First-principles data

- ordered Rb₀.₂₅Na₀.₇₅O₂ in I4/mmm: HSE06 hybrid DFT theoretical energy band gap 1.0 eV
- CeVO₃ in P2₁/c: HSE06 hybrid DFT theoretical energy band gap 2.7 eV
- Li₃LaY₂Se₆ in C2/m: r2SCAN meta-GGA theoretical energy band gap 2.1 eV
- SmVO₄ in I4₁/a: r2SCAN meta-GGA (remark: 4f levels left out) theoretical energy band gap 3.3 eV
- PdAu₃In₃Sn₃ in P3m1: r2SCAN meta-GGA theoretical energy band gap 0.0 eV
- Ti₄CON₂ in P2/m: HSE06 hybrid DFT theoretical energy band gap 0.0 eV
- CsMoH₂Br₈ in P-1: HSE06 hybrid DFT theoretical energy band gap 1.1 eV
- La₆FeGe₂S₁₄ in P3: HSE06 hybrid DFT theoretical energy band gap 2.6 eV
- RbKRhCl6 in P312: r2SCAN+rVV10 theoretical energy band gap 0.3 eV
- Co₂OF₃ in C2/m: r2SCAN+U theoretical energy band gap 0.9 eV
- Ba₄Ag₆F₁₉ in I23: HSE06 hybrid DFT theoretical energy band gap 0.0 eV
- Rb₂Na₂SiO₄ in Pbca: HSE06 hybrid DFT theoretical energy band gap 4.8 eV